Compound	Symmetry	Case	Functional	Remark	Result
orthorhombic Si2CN4 (silicon carbodiimide nitride)	Aea2	Zr-for-Si substitution (ZrSi)	r2SCAN with HSE06 band edges	may be too deep; the carriers may be the host's own; a charge may not be stable	zero phonon line (hole capture at charge -2) 4.59 eV; relaxation energy (hole capture at charge -2) 1.56 eV; emission width at 300 K (hole capture at charge -2) 0.86 eV
bixbyite scandium(III) oxide	-	Pd-for-Sc substitution (PdSc), on the 8a site with 6 O neighbours at a mean 2.12 Å	DD-RSH-CAM	a charge may not be stable	zero phonon line (electron capture at charge 0) 4.18 eV; relaxation energy (electron capture at charge 0) 1.65 eV; mean phonon energy (electron capture at charge 0) 72 meV; lower bound on the Huang Rhys factor (electron capture at charge 0) 22.7; classical barrier to nonradiative capture (electron capture at charge 0) 0.98 eV; emission peak if radiative (electron capture at charge 0) 2.54 eV
cubic MgZn7Se8	F-43m	Pd interstitial (Pd(i)), an ordered alloy	HSE06 hybrid DFT	a lower state may be missing; this method missed its lab check on levels	zero phonon line (electron capture at charge +1) 1.68 eV; relaxation energy (electron capture at charge +1) 0.53 eV; emission peak if radiative (electron capture at charge +1) 1.15 eV; emission width at 300 K (electron capture at charge +1) 0.40 eV
cubic Mg3CdTe4	P-43m	P interstitial (P(i)), an ordered alloy	DD-RSH-CAM	a lower state may be missing; a charge may not be stable; this method missed its lab check on levels	zero phonon line (electron capture at charge 0) 1.75 eV; relaxation energy (electron capture at charge 0) 0.36 eV; mean phonon energy (electron capture at charge 0) 32 meV; lower bound on the Huang Rhys factor (electron capture at charge 0) 11.3; classical barrier to nonradiative capture (electron capture at charge 0) 1.34 eV; emission peak if radiative (electron capture at charge 0) 1.39 eV
rhombohedral lanthanum aluminum oxide	-	Ti-for-Al substitution (TiAl)	r2SCAN with HSE06 band edges	this method missed its lab check on levels	zero phonon line (hole capture at charge 0) 4.32 eV; relaxation energy (hole capture at charge 0) 1.04 eV; mean phonon energy (hole capture at charge 0) 79 meV; lower bound on the Huang Rhys factor (hole capture at charge 0) 13.1; classical barrier to nonradiative capture (hole capture at charge 0) 2.59 eV; emission width at 300 K (hole capture at charge 0) 0.71 eV
orthorhombic MgZnO2	Pmc21	Au-for-Mg substitution (AuMg), an ordered alloy	HSE06 hybrid DFT	-	zero phonon line (hole capture at charge -1) 2.07 eV; relaxation energy (hole capture at charge -1) 0.84 eV; mean phonon energy (hole capture at charge -1) 45 meV; lower bound on the Huang Rhys factor (hole capture at charge -1) 18.5; classical barrier to nonradiative capture (hole capture at charge -1) 0.45 eV; emission peak if radiative (hole capture at charge -1) 1.23 eV
normal spinel magnesium aluminum oxide	-	Ti interstitial (Ti(i))	DD-RSH-CAM	a lower state may be missing; this method missed its lab check on levels	zero phonon line (hole capture at charge +2) 5.52 eV; relaxation energy (hole capture at charge +2) 1.51 eV; mean phonon energy (hole capture at charge +2) 87 meV; lower bound on the Huang Rhys factor (hole capture at charge +2) 17.2; classical barrier to nonradiative capture (hole capture at charge +2) 2.67 eV; emission peak if radiative (hole capture at charge +2) 4.01 eV
cubic InAl3P4	P-43m	Ca-for-Al substitution (CaAl), an ordered alloy	HSE06 hybrid DFT	not converged with the cell's size; not checked against measurements	zero phonon line (electron capture at charge 0) 2.05 eV; relaxation energy (electron capture at charge 0) 0.27 eV; mean phonon energy (electron capture at charge 0) 33 meV; lower bound on the Huang Rhys factor (electron capture at charge 0) 8.1; classical barrier to nonradiative capture (electron capture at charge 0) 2.93 eV; emission peak if radiative (electron capture at charge 0) 1.78 eV
rhombohedral antimony tritelluride	-	Re-for-Sb substitution (ReSb)	r2SCAN+rVV10 with HSE06 band edges	an unsure finite-size correction; a lower state may be missing; a charge may not be stable; this method missed its lab check on levels	zero phonon line (hole capture at charge 0) 0.27 eV; relaxation energy (hole capture at charge 0) 0.06 eV; emission width at 300 K (hole capture at charge 0) 0.14 eV
rhombohedral Pb2ZrTiO6 (lead zirconate titanate 50/50)	R3m	Ag interstitial (Ag(i))	HSE06 hybrid DFT	a lower state may be missing; this method missed its lab check on levels	zero phonon line (electron capture at charge +2) 2.88 eV; relaxation energy (electron capture at charge +2) 1.06 eV; mean phonon energy (electron capture at charge +2) 60 meV; lower bound on the Huang Rhys factor (electron capture at charge +2) 17.7; classical barrier to nonradiative capture (electron capture at charge +2) 0.78 eV; emission peak if radiative (electron capture at charge +2) 1.82 eV
GaAlSb2	P-4m2	interstitial W, an ordered alloy	DD-RSH-CAM	a lower state may be missing; this method missed its lab check on levels	zero phonon line (electron capture at charge +1) 0.64 eV; relaxation energy (electron capture at charge +1) 0.08 eV; emission peak if radiative (electron capture at charge +1) 0.56 eV; emission width at 300 K (electron capture at charge +1) 0.15 eV
monoclinic InAl7N8	Cm	Li-for-In substitution (LiIn), an ordered alloy	DD-RSH-CAM	-	zero phonon line (electron capture at charge -1) 2.79 eV; relaxation energy (electron capture at charge -1) 0.94 eV; mean phonon energy (electron capture at charge -1) 74 meV; lower bound on the Huang Rhys factor (electron capture at charge -1) 12.8; classical barrier to nonradiative capture (electron capture at charge -1) 0.90 eV; emission peak if radiative (electron capture at charge -1) 1.84 eV